When zinc blende Al0.67Sc0.33N with Mg on 2.08% of the cation sites and Si on 2.08% of the cation sites (stress-free, one quasi-random Al30Sc16SiMgN48 cell) is calculated with r2SCAN+rVV10 (remark: not checked against measurements), the ΔE relative to wurtzite is 103.5 meV per formula unit.

We ran RPBE on Nb in Im-3m, No. 229 (tensile axis ∥ [111], all other σij = 0) (remark: past the first instability in r2SCAN) and found that its true axial stress σt under 30% tensile strain is 24.6 GPa, its true axial stress σt under 32.5% tensile strain is 25.5 GPa, its true axial stress σt under 35% tensile strain is 26.0 GPa, its true axial stress σt under 37.5% tensile strain is 25.6 GPa and its true axial stress σt under 40% tensile strain is 24.3 GPa.

When the protolytic elimination of HCl from WO2Cl2 + CH3CH2OH to form WO2(CH3CH2O)Cl in the gas phase is calculated with transition-state theory with Eckart tunneling on CCSD(T)//ωB97X-D3(BJ) (remark: the same calculation in ωB97M-V missed its lab check on rates; its basis overbinds saddles with such heavy atoms, so the barrier is probably too low), the common logarithm of the high-pressure limiting rate coefficient in cm³ molecule⁻¹ s⁻¹ at 100 °C is -16.6, the common logarithm of the high-pressure limiting rate coefficient in cm³ molecule⁻¹ s⁻¹ at 200 °C is -16.3, the common logarithm of the high-pressure limiting rate coefficient in cm³ molecule⁻¹ s⁻¹ at 300 °C is -16.0 and the common logarithm of the high-pressure limiting rate coefficient in cm³ molecule⁻¹ s⁻¹ at 400 °C is -15.9.

We ran r²SCAN on an In atom (bonded to 4 O and 1 H; to 5 O without the defect; 2.08 Å from the defect) at an O vacancy holding one H (charge +1; as H on metal; the missing O was bonded to 4 In; nearest metals In at 2.2 Å, In at 2.3 Å, In at 2.3 Å, In at 2.6 Å and In at 3.9 Å) in non-crystalline In2O3 (remark: not checked against measurements; a learned potential made the glass; without the cell's charged background, about 0.2 eV higher per unit of positive charge; with the core hole its sign may differ) and found that its initial-state chemical shift of the In 1s binding energy from its mean in the defect-free film is 0.12 eV and its initial-state chemical shift of the In 1s XPS binding energy from the same atom's defect-free value is 0.40 eV.

When a La-on-Zr substitution next to interstitial H in baddeleyite (ZrO2) (charge -1, spin 1/2, about C1 symmetry, nucleus: Zr with 7 O at 2.06 to 2.28 Å, 3.58 Å from the atom with the most spin) is calculated with HSE06 (remark: hardly checked against measurements for such a metal; this charge is never the stable one; much of the isotropic part may be the PAW potential's error; the isotropic part is numerically unsure by about 3 MHz; the orbital term is left out, and may be large; the isotropic part lacks core polarization), the A(⁹¹Zr) principal value (smallest in magnitude) is -8.00 MHz, the zirconium-91 principal hyperfine coupling (intermediate in magnitude) is -9.62 MHz and the ⁹¹Zr hyperfine interaction tensor eigenvalue of greatest magnitude is -10.3 MHz.

When the reaction Al(iPr-amd)* → Al* + iPr-amd* on Al/Cu-terminated η2-CuAl(001) (axes b < c < a) (iPr-amd: N,N'-diisopropylacetamidinate) is calculated with RPBE//rev-vdW-DF2, the Ea from the adsorbed reactant is 0.86 eV.

We ran PBE0-D3(BJ) on r2SCAN+rVV10 geometries on the reaction La-O + NH3 → La-NH2 + H-O of one molecule with one La-O bond in glassy La2O3 (reaction at one typical 2.34 Å bond, where the attacked La has 7 O ligands and the departing O binds 4 La at 96°, 102° and 102° to that bond) (remark: barely checked against measurements; a learned potential made the glass; other bonds change too; probably about 0.2 eV too low, to judge by coupled cluster on molecules; the search is unsure in glasses with a metal; includes the molecule's move from another atom, where it may react more easily; the attacked bond doesn't fully break; a higher saddle may lie on the way) and found that its activation energy relative to the molecule's lowest-energy state next to the bond is 1.44 eV.

When a surface Hf atom (bonded to 5 O and 2 F, and to O of the adsorbate; 1.3 Å below the adsorbate-free surface's top heavy atom) beside intact adsorbed H2O2 on monoclinic HfO2(001) after fluorination, with 7.6 F atoms/nm² in bridge sites (areal coverage of 0.95 per square nanometer) is calculated with PBEsol ΔSCF on r2SCAN+rVV10 geometries (remark: its lab check passed, but had no case like this; one of several forms of this termination; the surface is metastable, as it has a lower form; less sure for a transition metal in a compound), the hafnium 4f7/2 core-electron binding energy shift (ΔCEBE) from the same level in the substrate is 0.49 eV.